Computed values

## In₂TlCs₃O₆ (C2/m)
LDA results
remark: doubtful: it includes the strain energy of another functional's geometry
energy of mixing from CsTlO2 and CsInO2 in the R-3m structure: 0.902 meV/atom